orthorhombic Y3NbO7 (No. 63), +2.4% (001) biaxial strain / r2SCAN / m_h* (harmonic average over directions): 1.989 m_e / strain energy E_s: 12.90 meV/atom / mean in-plane stress (negative in compression): 6.352 GPa
triclinic C4H4BI3N2 (No. 2) / optPBE-vdW (remark: doubtful) / m_h* (harmonic average over directions): 1.658 m_e
trigonal Ba2SrS3 (No. 164) / r2SCAN / m_h* (harmonic average over directions): 0.608 m_e / Hill shear modulus: 28.26 GPa / VRH-averaged elastic modulus E: 70.61 GPa / c11: 81.54 GPa / c12: 25.54 GPa
rhombohedral ZnO (No. 160), -2% (10-10) biaxial strain / PBEsol+D3 / m_h* (harmonic average over directions): 0.452 m_e; vs expt.: unstrained ZnO (wurtzite, P63mc): hole mass = 0.59 m_e
tetragonal CsK2InBr4 (No. 139), under 1 GPa / GLLB-SC / m_h* (harmonic average over directions): 0.500 m_e
monoclinic KGaGeO4 (No. 5) / vdW-DF2 (remark: doubtful) / m_h* (harmonic average over directions): 4.920 m_e
monoclinic Ca2UP2O10 (No. 12) / PBEsol (remark: doubtful) / m_h* (harmonic average over directions): 3.390 m_e
monoclinic ordered Zr0.25Ti0.75O2 (No. 6), +2.4% axial strain along [010] at fixed cross-section / r2SCAN / m_h* (harmonic average over directions): 1.522 m_e / strain energy E_s: 6.277 meV/atom / σ_uniaxial (tensile > 0): 7.148 GPa
monoclinic Y3ScGa4O12 (No. 6) / r2SCAN / m_h* (harmonic average over directions): 1.266 m_e / Hill shear modulus: 92.31 GPa / VRH-averaged elastic modulus E: 240.3 GPa / Hill-averaged Poisson ratio: 0.302 / longitudinal acoustic velocity (polycrystalline average): 7.333 km s⁻¹
rhombohedral ordered ZnS0.5Se0.5 (No. 160), under 3 GPa / PBEsol+D3 / m_h* (harmonic average over directions): 0.301 m_e
MgTiO3 (Cmcm), on the lattice of MgSiO3 / TPSS / m_h* (harmonic average over directions): 0.729 m_e
SiSn (F-43m), -0.75% biaxial strain in the (111) plane / LDA / m_h* (harmonic average over directions): 0.071 m_e
trigonal ordered Cs0.5K2.5P (No. 156) / HSE06 (remark: doubtful) / m_h* (harmonic average over directions): 1.943 m_e
monoclinic GaNbO4 (No. 12), +0.75% axial strain in the [100] direction / r2SCAN (remark: doubtful) / m_h* (harmonic average over directions): 2.362 m_e
triclinic C4H5N3O5 (No. 2), -3.6% (001) biaxial strain / HSE06+D3(BJ) (remark: doubtful) / m_h* (harmonic average over directions): 5.692 m_e
hexagonal KZnAs (No. 194) / PBEsol / m_h* (harmonic average over directions): 0.080 m_e
monoclinic C5FeS5 (No. 15) / r²SCAN+rVV10 / m_h* (harmonic average over directions): 2.010 m_e
triclinic TeI (No. 2) / r²SCAN+SOC / m_h* (harmonic average over directions): 0.967 m_e
LiSr2AuO4 (P4/mmm), +2% biaxial strain in the (001) plane / PBEsol / m_h* (harmonic average over directions): 1.295 m_e / strain energy E_s: 9.145 meV/atom / mean in-plane stress (negative in compression): 5.252 GPa
tetragonal Cs2TlCl5 (No. 107), +1.5% axial strain in the [110] direction / r2SCAN / m_h* (harmonic average over directions): 2.282 m_e / strain energy E_s: 0.142 meV/atom / σ_uniaxial (tensile > 0): 0.153 GPa
cubic ordered Zr0.75Ti0.25O2 (No. 215), under 7.5 GPa / TM / m_h* (harmonic average over directions): 2.259 m_e
beta-tetrathiafulvalene (C6H4S4), under 1.5 GPa / r²SCAN+rVV10 / m_h* (harmonic average over directions): 1.895 m_e
triclinic C10H6I6N2O2 (No. 2) / rVV10 / m_h* (harmonic average over directions): 1.728 m_e / Hill shear modulus: 5.28 GPa / VRH-averaged elastic modulus E: 13.61 GPa / Hill-averaged Poisson ratio: 0.288 / longitudinal acoustic velocity (polycrystalline average): 2.289 km s⁻¹
rhombohedral Cs4RbCuSb2 (No. 166), +2% axial strain in the [1-100] direction / GLLB-SC (remark: doubtful) / m_h* (harmonic average over directions): 1.157 m_e